First-principles data

α-cristobalite SiO2(101) with 4.9 single silanols per nm², reaction O-B(OiPr)2* + H2O → O-B(OH)(OiPr)* + iPrOH (co-reactant's ligand exchange; following O-H* + B(OiPr)3 → O-B(OiPr)2* + iPrOH; the grafted B is bonded to one O of the surface), 1.63 nm² cell; transition-state theory on HSE06-D3(BJ)//r2SCAN+rVV10 (remark: r2SCAN+rVV10 missed its lab check on barriers; the products lie above the transition state); log10 of the rate of crossing the barrier in s⁻¹ (from the gas at 1 Torr, per free site, 100 °C): -1.2; log10 of the rate of crossing the barrier in s⁻¹ (from the gas at 1 Torr, per free site, 200 °C): -0.9; log10 of the rate of crossing the barrier in s⁻¹ (from the gas at 1 Torr, per free site, 300 °C): -0.7; log10 of the rate of crossing the barrier in s⁻¹ (from the gas at 1 Torr, per free site, 400 °C): -0.5; log10 of the rate constant of crossing the barrier in s⁻¹ (from the adsorbed state, 100 °C): 2.7; log10 of the rate constant of crossing the barrier in s⁻¹ (from the adsorbed state, 200 °C): 4.5